Computed values

W2Si (010) (space group Fddd, orthorhombic) (4.2 Å thick layer) was studied in MACE-MPA-0 (machine-learned potential), where its surface formation energy equals 2.18 J/m^2.